Within PBEsol, Chevrel phase CaMo6S8 is found to have an ωln of 14.5 meV, an intrinsic London penetration depth of 154 nm, a ξ_clean of 12 nm, a superconducting gap variation over the Fermi surface of 21 % and a product λ⟨ω²⟩ of EPC constant and mean square phonon frequency of 465 meV².
Within PBEsol, LiPdH2 (space group I41/amd) is found to have an ωln of 53.9 meV, an intrinsic London penetration depth of 43 nm, a ξ_clean of 1253 nm and a product λ⟨ω²⟩ of EPC constant and mean square phonon frequency of 2292 meV².